First-principles data

With TASK on r2SCAN geometries, we obtain for InGaZnO4:Nb (R3m) at a doping concentration of 4.9×10²⁰ cm⁻³ (4% of Ga replaced) (crystal with Ga and Zn in separate layers, periodic array of neutral dopants, at the undoped r2SCAN lattice, site symmetry m, no spin-orbit coupling) (remark: not checked against measurements) a mean energy of the third-lowest Nb d level in the conduction band (above the valence band edge) of 4.74 eV, a bottom of the third-lowest Nb d level in the conduction band (above the valence band edge) of 4.61 eV, a top of the third-lowest Nb d level in the conduction band (above the valence band edge) of 4.93 eV, a filling of the third-lowest Nb d level in the conduction band of 0.0 % and a share on Nb of the third-lowest Nb d level in the conduction band of 54 %.